Simulation summary

According to r2SCAN meta-GGA, Pd at the coincidence interface of Cu(001) with TiN(001) (one solute atom per 0.83 nm², matched at 13:9 surface cells, rotated by 33.7°, TiN strained by 1.5% and 1.5%) (remark: not checked against measurements; an idealized interface, with no sites tried inside the TiN) has a ΔE_seg^s, bulk Cu substitutional site → Cu fracture surface (negative if segregation is favored) of -0.13 eV.

At the LAK + Landauer transport level, nitrogen at a Σ5 (001) twist grain boundary in face-centered cubic rhodium (interstitial occupancy, solute areal density of 1.38×10¹⁴ cm⁻²) (remark: the same calculation in r2SCAN missed its lab check on pure metals' clean boundaries; may not be converged) shows an increase in resistance-area product over the clean boundary of 0.013 fΩ m².

According to ωB97M-V/SMD//B3LYP-D4, the first transition state in the aqueous cleavage of the Ge-O bond of Ge(OH)F2-OSiH3 (a cluster model of SiGe's oxide) by HF2⁻ (3 further explicit waters, etchant at 1 mol/L, associative path; at this point: Ge-F forms and H transfer) has a Ge-O Wiberg bond order (bond to the leaving group) of 0.79, an IAO charge on the central Ge atom of 1.90 e and an IAO-derived partial atomic charge on the O being displaced of -0.97 e.

According to transition-state theory with Eckart tunneling on ωB97M-V//ωB97X-D3(BJ), the gas-phase silylation Co(EtCp)2 + SiH4 → Co(EtCp)(SiH3) + EtCpH (EtCpH: 1-ethylcyclopentadiene) (remark: not checked against measurements; part of the path wasn't followed, so the barrier may be higher; needs a change of spin, so may be far slower) has a log10 of the reaction probability per collision (100 °C, doublet path, high-pressure limit) of -24.3, a log10 of the reaction probability per collision (200 °C, doublet path, high-pressure limit) of -20.1, a log10 of the reaction probability per collision (300 °C, doublet path, high-pressure limit) of -17.4 and a log10 of the reaction probability per collision (400 °C, doublet path, high-pressure limit) of -15.4.

According to r2SCAN+rVV10 on rev-vdW-DF2 geometries, an ordered monolayer of the alkyne C12H5F17 (R-C≡CH → RCC* + ½ H2, R = 1H,1H,2H,2H-perfluorodecyl) on clean Co(0001) (2.72 molecules/nm², 1 per cell) (remark: not checked against measurements; uncertain by about 0.2 μB) has a FM slab spin moment difference, coated minus uncoated of -0.6 μB per molecule.

According to r2SCAN ΔSCF on r2SCAN+rVV10 geometries, a C atom (in C5H7CuO2; bonded to 3 H and C; one of 2 alike) of the adsorbed product of the step O-H* + Cu(acac)2 → O-Cu(acac)* + Hacac on OH-terminated α-cristobalite SiO2(101) bearing 4.9 single Si–OH groups per square nanometer (θ = 0.61 nm⁻²) (remark: its lab check passed, but had no case like this; the product may have lower forms) has a C 1s core ionization energy (relative to the vacuum level of the surface with no adsorbate, calibrated using one experimental peak) of 290.90 eV.

At the r2SCAN+rVV10 level, the reaction Si-O + CH3OH → Si-OCH3 + H-O of one molecule with one Si-O bond in porous organosilicate glass (SiCOH) with two methyl groups to three Si (modelled as Si27C18O45H54) (at one 1.63 Å bond picked for a low product, with the attacked Si bonded to 3 O and 1 C, and the leaving O to 2 Si at an angle of 138° to the bond, before the molecule comes) (remark: the glass is a bond-switching model) shows an atoms-in-molecules (AIM) charge on the Si undergoing attack of 3.16 e and a partial charge (Bader) on the leaving O of -1.64 e.

At the TASK level, Si on Hf's site near the interface of monoclinic HfO2(001) on amorphous SiO2 (depth 1.3 Å into m-HfO2 measured from interface 1, 7 O neighbours) (remark: one site in one model; involves a charge at which the stack's own anions bond to each other; the same calculation in HSE06 missed its lab check) shows a trap energy above the monoclinic HfO2 valence band, +2/0 transition of 0.38 eV.